formula; space group; case; functional; remark; result
MgPb2Se3; P-3m1; -2.4% biaxial strain in the (0001) plane; r2SCAN meta-GGA; -; "reciprocal of the direction-averaged inverse hole effective mass 0.206 m₀; strain-induced change in total energy 8.717 meV per atom; average in-plane stress (tensile positive) -2.228 GPa"
monoclinic Sn2HfSiO8; C2/m, #12; -; AM05; -; reciprocal of the direction-averaged inverse hole effective mass 1.675 m₀
tetragonal AgLiIn2Se4; I-4, #82; -; PBEsol+D3; -; reciprocal of the direction-averaged inverse hole effective mass 0.355 m₀
Lu2CrO6; I-42m; -; TASK; doubtful; reciprocal of the direction-averaged inverse hole effective mass 2.490 m₀
monoclinic HfPt2S6; C2/m, #12; -; HSE06+D3(BJ); doubtful; reciprocal of the direction-averaged inverse hole effective mass 0.898 m₀
ZnSiO3; P-1; -; BEEF-vdW; doubtful; reciprocal of the direction-averaged inverse hole effective mass 2.582 m₀
Ba3MgSe4; Pm-3m; -; DFT (PBEsol); -; "reciprocal of the direction-averaged inverse hole effective mass 0.273 m₀; Hill-averaged shear modulus GH 23.28 GPa; E_VRH 59.07 GPa; highest Γ-point phonon frequency of the simulation cell 146.7 cm⁻¹; Poisson's ratio (Voigt–Reuss–Hill average) 0.269; speed of sound (longitudinal, polycrystalline) 3.909 km/s"
cubic magnesium hexafluorogermanate; Fm-3m, #225; -; DFT (PBEsol); doubtful; reciprocal of the direction-averaged inverse hole effective mass 2.768 m₀
rhombohedral In4Al3As2P5; R3m, #160; -; vdW-DF; -; reciprocal of the direction-averaged inverse hole effective mass 0.229 m₀
orthorhombic BaPbHf2O6; Imm2, #44; -; r2SCAN meta-GGA; doubtful; reciprocal of the direction-averaged inverse hole effective mass 1.143 m₀
rhombohedral LuGaSe2; R-3m, #166; -; r2SCAN meta-GGA; -; reciprocal of the direction-averaged inverse hole effective mass 0.203 m₀
hexagonal Ba2Mg2Bi2O; P63/mmc, #194; -; TASK; -; reciprocal of the direction-averaged inverse hole effective mass 0.255 m₀
GaAlTe3; Cc; -; r2SCAN meta-GGA; -; "reciprocal of the direction-averaged inverse hole effective mass 0.754 m₀; highest Γ-point phonon frequency of the simulation cell 349.8 cm⁻¹"
ZrW2O8; P-3m1; -; r2SCAN+D3(BJ); doubtful: two programs disagree under rVV10; reciprocal of the direction-averaged inverse hole effective mass 3.396 m₀
rhombohedral Pb3Cd2S3Te2; R3m, #160; -; BEEF-vdW; -; reciprocal of the direction-averaged inverse hole effective mass 0.502 m₀
Ba3Zn3AsP2H3; R3; -; DFT (PBEsol); -; "reciprocal of the direction-averaged inverse hole effective mass 1.175 m₀; Hill-averaged shear modulus GH 39.68 GPa; E_VRH 96.31 GPa; C11 128.9 GPa; C12 34.02 GPa"
trigonal Li2LaAgI6; P-3m1, #164; -; DFT (PBEsol); doubtful; reciprocal of the direction-averaged inverse hole effective mass 2.119 m₀
rhombohedral LiMgSeI; R3m, #160; -; DFT (PBEsol); -; "reciprocal of the direction-averaged inverse hole effective mass 0.627 m₀; Hill-averaged shear modulus GH 9.71 GPa; E_VRH 26.29 GPa; C11 51.12 GPa; C12 25.72 GPa"
tetragonal ordered Zn0.25Cd0.5Hg0.25S; P-42m, #111; -; rev-vdW-DF2; -; "reciprocal of the direction-averaged inverse hole effective mass 0.212 m₀; highest Γ-point phonon frequency of the simulation cell 287.5 cm⁻¹; mixing energy relative to Cd3HgS4 and Zn3HgS4 in the P-43m structure 3.612 meV per atom"
rhombohedral CaMgSe2; R3m, #160; -; DFT (PBEsol); -; "reciprocal of the direction-averaged inverse hole effective mass 0.369 m₀; Hill-averaged shear modulus GH 32.38 GPa; E_VRH 81.61 GPa; total energy with respect to the R-3m structure 70.52 meV per atom; Poisson's ratio (Voigt–Reuss–Hill average) 0.260"
monoclinic Sc2SnGeO7; Cm, #8; -; DFT (PBEsol); doubtful; reciprocal of the direction-averaged inverse hole effective mass 3.787 m₀
ZrPtPb; F-43m; -; r2SCAN meta-GGA; -; "reciprocal of the direction-averaged inverse hole effective mass 0.316 m₀; Hill-averaged shear modulus GH 58.39 GPa; E_VRH 152.9 GPa; C11 202.3 GPa; C12 99.82 GPa"
hexagonal ordered LiSrP0.5As0.5; P-6m2, #187; -; HLE16; -; reciprocal of the direction-averaged inverse hole effective mass 0.405 m₀
tetragonal Sr2TeH2; I4/mmm, #139; -; r2SCAN meta-GGA; -; reciprocal of the direction-averaged inverse hole effective mass 0.641 m₀